Computed values

Sr5Cd4In (P4/mmm) was studied in DFT-r2SCAN, where its interband ε2 (3 eV) equals 4.5 and its interband ε2 (5 eV) equals 3.5. Within DFT-r2SCAN, YPd2Sn (Fm-3m) is found to have an interband ε2 (0.5 eV) of 43, an interband ε2 (0.75 eV) of 37, an interband ε2 (1 eV) of 19, an interband ε2 (1.25 eV) of 26, an interband ε2 (1.5 eV) of 25 and an interband ε2 (2 eV) of 13. Ca3CuAu (C2/m) was studied in DFT-r2SCAN, where its interband ε2 (3 eV) equals 2.9 and its interband ε2 (5 eV) equals 4.1. UTc2Cu (P4/mmm) was studied in DFT-r2SCAN, where its interband ε2 (3 eV) equals 23 and its interband ε2 (5 eV) equals 15. Within DFT-r2SCAN, LaAgIn3 (I4mm) is found to have an interband ε2 (3 eV) of 17 and an interband ε2 (5 eV) of 4.8. Within DFT-r2SCAN, Sr2InGa2 (C2/m) is found to have an interband ε2 (0.5 eV) of 24, an interband ε2 (0.75 eV) of 19, an interband ε2 (1 eV) of 18, an interband ε2 (1.25 eV) of 23, an interband ε2 (1.5 eV) of 24 and an interband ε2 (2 eV) of 23. Within DFT-r2SCAN, BaMg2RhZn (P4/mmm) is found to have an interband ε2 (3 eV) of 10 and an interband ε2 (5 eV) of 4.5. Ba3Zn2Ga3 (Cmcm) was studied in DFT-r2SCAN, where its interband ε2 (3 eV) equals 13 and its interband ε2 (5 eV) equals 4.7. NbNiP2 (P6_3/mmc) was studied in DFT-r2SCAN, where its interband ε2 (3 eV) equals 11 and its interband ε2 (5 eV) equals 13. Within DFT-r2SCAN, Sc2Pd5Au (Pbam) is found to have an interband ε2 (3 eV) of 14 and an interband ε2 (5 eV) of 7.4. YbRuRhGe2 (I-4m2) was studied in DFT-r2SCAN, where its interband ε2 (0.5 eV) equals 57, its interband ε2 (0.75 eV) equals 30, its interband ε2 (1 eV) equals 21, its interband ε2 (1.25 eV) equals 18, its interband ε2 (1.5 eV) equals 18 and its interband ε2 (2 eV) equals 17. BaAu4Si (Cmcm) was studied in DFT-r2SCAN, where its interband ε2 (0.5 eV) equals 66, its interband ε2 (0.75 eV) equals 67, its interband ε2 (1 eV) equals 45, its interband ε2 (1.25 eV) equals 33, its interband ε2 (1.5 eV) equals 26 and its interband ε2 (2 eV) equals 14.